## cuprite (cuprous oxide), +1.5% uniaxial strain along [001]
DFT (PBE) results
density: 5.883 g/cm³
mean nearest-neighbour (NN) spacing: 1.872 Å
shortest O–X distance (X in the first shell): 1.872 Å
maximum distance from O to its first-shell neighbors: 1.872 Å
average lateral strain: -0.694 %
lab value: unstrained Cu2O (cubic, Pn-3m): density = 6 g/cm³

## Cd₄AlVO₈ (No. 10)
DFT (PBE) results
density: 6.492 g/cm³
mean nearest-neighbour (NN) spacing: 2.016 Å
unit-cell parameter a: 5.513 Å
b: 3.032 Å
unit-cell edge length c: 10.03 Å
conventional unit-cell parameter β: 91.04 deg

## Cu₄SiCO₆ (No. 5)
DFT (PBE) results
density: 3.691 g/cm³
mean nearest-neighbour (NN) spacing: 1.606 Å
unit-cell parameter a: 5.916 Å
b: 11.33 Å
unit-cell edge length c: 5.802 Å
conventional unit-cell parameter β: 115.4 deg

## CeGeO4 (I41/a)
DFT (PBEsol) results
density: 6.423 g/cm³
mean nearest-neighbour (NN) spacing: 1.868 Å
unit-cell parameter a: 5.068 Å
unit-cell edge length c: 11.14 Å
average distance from the Ge site to its 6 nearest neighbors: 2.137 Å
lab value: a = 5.045, c = 11.167 Å (scheelite)

## SnCdS₂ (No. 123)
DFT (PBEsol) results
density: 5.685 g/cm³
mean nearest-neighbour (NN) spacing: 2.778 Å
unit-cell parameter a: 3.940 Å
unit-cell edge length c: 5.555 Å
average distance from the S site to its 6 nearest neighbors: 2.783 Å

## Pb3HgSnS5 (I4mm)
DFT (PBEsol) results
density: 7.502 g/cm³
mean nearest-neighbour (NN) spacing: 2.755 Å
unit-cell parameter a: 4.122 Å
unit-cell edge length c: 28.70 Å
average distance from the Hg site to its 2 nearest neighbors: 2.662 Å

## Hf₆O (No. 162)
DFT (PBEsol) results
density: 13.68 g/cm³
mean nearest-neighbour (NN) spacing: 2.239 Å
unit-cell parameter a: 5.491 Å
unit-cell edge length c: 5.053 Å
mean first-shell distance ⟨R⟩ for the Hf site: 2.239 Å

## HfZr3S8 (Pmm2)
DFT (PBE) results
density: 4.732 g/cm³
mean nearest-neighbour (NN) spacing: 2.545 Å
unit-cell parameter a: 4.408 Å
b: 8.805 Å
unit-cell edge length c: 6.407 Å
average distance from the S site to its 2 nearest neighbors: 2.549 Å

## Cd₂SeTe (No. 166)
DFT (PBEsol) results
density: 7.241 g/cm³
mean nearest-neighbour (NN) spacing: 2.880 Å
unit-cell parameter a: 4.093 Å
unit-cell edge length c: 20.46 Å
average distance from the Cd site to its 6 nearest neighbors: 2.916 Å

## Pt₂Co₂GeSi₃ (No. 6)
DFT (PBEsol) results
density: 10.28 g/cm³
mean nearest-neighbour (NN) spacing: 2.329 Å
unit-cell parameter a: 5.249 Å
b: 3.449 Å
unit-cell edge length c: 5.934 Å
conventional unit-cell parameter β: 90.56 deg

## copper metasilicate (No. 31)
DFT (PBE) results
density: 3.215 g/cm³
mean nearest-neighbour (NN) spacing: 1.670 Å
unit-cell parameter a: 2.854 Å
b: 5.113 Å
unit-cell edge length c: 9.884 Å
average distance from the Cu site to its 4 nearest neighbors: 2.094 Å

## Ta₂WCrP₄ (No. 156)
DFT (PBEsol) results
density: 10.47 g/cm³
mean nearest-neighbour (NN) spacing: 2.425 Å
unit-cell parameter a: 3.220 Å
unit-cell edge length c: 12.75 Å
average distance from the Cr site to its 6 nearest neighbors: 2.326 Å

## CoAg (No. 123)
DFT (PBEsol) results
density: 10.09 g/cm³
mean nearest-neighbour (NN) spacing: 2.640 Å
unit-cell parameter a: 2.640 Å
unit-cell edge length c: 3.938 Å
average distance from the Ag site to its 12 nearest neighbors: 2.689 Å

## In₃Li₅O₄ (No. 12)
DFT (PBEsol) results
density: 4.207 g/cm³
mean nearest-neighbour (NN) spacing: 1.971 Å
unit-cell parameter a: 10.22 Å
b: 6.302 Å
unit-cell edge length c: 6.066 Å
conventional unit-cell parameter β: 116.4 deg

## B2 TiZn (No. 221)
DFT (PBEsol) results
density: 6.330 g/cm³
mean nearest-neighbour (NN) spacing: 2.682 Å
unit-cell parameter a: 3.097 Å
average distance from the Ti site to its 8 nearest neighbors: 2.682 Å
lab value: a = 3.146 Å (B2 (CsCl type))

## Co3Al (Pmmn)
DFT (PBEsol) results
density: 7.746 g/cm³
mean nearest-neighbour (NN) spacing: 2.452 Å
unit-cell parameter a: 4.052 Å
b: 4.999 Å
unit-cell edge length c: 4.313 Å
average distance from the Co site to its 12 nearest neighbors: 2.489 Å